* CoCrO<sub>4</sub> (space group C2/c), vanadium-on-chromium substitution, 1 of 6 replaced: r2SCAN+rVV10 (remark: doubtful: the result may owe much to the strain of another method's geometry) maximum atom-resolved spin moment 2.632 μ_B
* MnCoGa2 (space group P4/mmm), neutral Ga vacancy, 32-atom cell: BEEF-vdW density of states within about 0.4 eV of the Fermi energy 0.610 states/eV per atom, near-E<sub>F</sub> spin polarization -19.85 %, maximum atom-resolved spin moment 2.573 μ_B